Calculated properties

[r2SCAN] V4Ru5In (space group P4/mmm): avg. Bader vol. (V) = 9.2 Å3, avg. Bader vol. (Ru) = 17.5 Å3, avg. Bader vol. (In) = 16.2 Å3
[r2SCAN] La2NSe (space group R-3m, No. 166): unscreened Drude plasma energy = 3.50 eV, smallest eigenvalue of the unscreened plasma frequency tensor = 2.68 eV, lowest plasmon energy ħω_pl = 1.78 eV, interband absorption onset energy = 0.55 eV, width of the transparent region above the plasmon frequency = 0.00 eV, solar absorptance α_s (opaque) = 64 %
[r2SCAN] TiNp3Na4S8 (space group R-3m, No. 166): 6d-projected electron count per Np site in the occupied bands = 2.0, 5f-projected electron count per Np site in the occupied bands = 4.2, centre of gravity of the occupied Np 5f states with respect to the Fermi energy = -0.77 eV, 3d-projected electron count per Ti site in the occupied bands = 2.6, centre of gravity of the occupied Ti 3d states with respect to the Fermi energy = -2.41 eV, 3p-projected electron count per S site in the occupied bands = 4.8
[r2SCAN+rVV10] Tl2CeAg2Se4 (space group C2/m): b-axis hole effective mass = 0.75 mₑ, hole eff. mass (21° from [10−1]) = 3.7 mₑ, hole eff. mass (17° from [101]) = 6.8 mₑ
[r2SCAN] In7Mg5La (space group Imm2, No. 44): shear modulus G = 19.2 GPa, modulus of elasticity in tension = 50.7 GPa, Poisson ratio = 0.32, calculated density = 5.56 g/cc, bulk modulus under hydrostatic loading = 46.6 GPa, Ranganathan–Ostoja-Starzewski anisotropy index = 0.40
[r2SCAN] CaSnP2O8 (space group C2/m, No. 12): splitting of the top two valence bands = 0.33 eV
[r2SCAN] HgCa2K3F9 (space group P-3m1, No. 164): Ca–F nearest-neighbor distance = 2.20 angstrom, Hg–F nearest-neighbor distance = 2.27 angstrom, K–F nearest-neighbor distance = 2.98 angstrom
[r2SCAN+rVV10] La3MgO (space group Pm-3m): ε_2^inter(3 eV) = 5.5, ε_2^inter(5 eV) = 3.6
[r2SCAN+U] PuCoPbO6 (space group P-31c, No. 163): cell volume per atom = 13.9 Å3/atom
[r2SCAN] Zn4Hf3Sc (space group Pmmm, No. 47): Sc-3d N(E_F) per eV per Sc atom = 1.02, Hf-5d N(E_F) per eV per Hf atom = 1.00, Zn-3d N(E_F) per eV per Zn atom = 0.014
[HSE06] Ru3Ti2Sb2 (space group R3m, No. 160): computed energy band gap = 1.10 eV
[r2SCAN] antiperovskite SnFe3N: computed band-gap energy (incl. SOC) = 0.00 eV
[r2SCAN+rVV10] PuCe3K4Se8 (space group R-3m, No. 166): computed band-gap energy (incl. SOC) = 0.49 eV
[r2SCAN+rVV10] Ba3AsAt2 (space group C2/m, No. 12): cell volume per atom = 42.9 Å3/atom
[r2SCAN] Rb3GaF6 (space group P-1): density-of-states mass of conduction electrons = 0.50 mₑ, conduction band effective density of states N_c at room temperature = 8.9e+18 cm⁻³, energy offset of the second conduction band from the first = 2.69 eV, effective mass of holes = 17 mₑ, hole density-of-states effective mass = 12 mₑ, 300 K effective density of valence-band states N_V = 9.9e+20 cm⁻³
[r2SCAN] Ag3RhSc4 (space group P4/mmm, No. 123): avg. Bader vol. (Sc) = 11.6 Å3, avg. Bader vol. (Rh) = 25.7 Å3, avg. Bader vol. (Ag) = 26.8 Å3
[r2SCAN] Sc5MgAl6 (space group Immm): EFG V_zz (Mg) = -0.41 ×10²¹ V/m², EFG asymmetry (Mg) = 0.53, absolute value of the nuclear quadrupole coupling constant of magnesium = 1.96 MHz, position of the highest-frequency peak in the magnesium NQR spectrum = 0.561 MHz
[r2SCAN] La3ON2 (space group P-3m1): electronic density of states at the Fermi level N(E_F) = 0.22 per eV per atom
[r2SCAN] Ga9Rh3Zr2 (space group Cmcm, No. 63): Rh–Ga nearest-neighbor distance = 2.49 angstrom, Zr–Ga nearest-neighbor distance = 2.92 angstrom
[r2SCAN] RhCo2La4 (space group I-42d, No. 122): electronic density of states at the Fermi level N(E_F) = 0.82 per eV per atom
[r2SCAN+rVV10] NaK2SbSe4 (space group I-42m, No. 121): cell volume per atom = 29.1 Å3/atom
[r2SCAN+rVV10] BOS (space group Pm, No. 6) (remark: metallic, and in good metals electrons carry most of the heat): B/G ratio = 1.57, speed of sound (longitudinal) = 6.04 km/s, S-wave velocity V_S = 3.55 km/s, Debye-averaged speed of sound = 3.93 km/s, Debye temperature = 486 K, minimum lattice thermal conductivity = 1.3 W/m·K
[r2SCAN] TiFe6Sn6 (space group P6/mmm): 450 nm reflectance = 50 %, 550 nm reflectance = 52 %, 633 nm reflectance = 59 %, 650 nm reflectance = 58 %
[r2SCAN+U] CuNaAsO4 (space group P21/c, No. 14): 2p-projected electron count per O site in the occupied bands = 5.1, VBM-referenced center of mass of the occupied O 2p partial DOS = -2.49 eV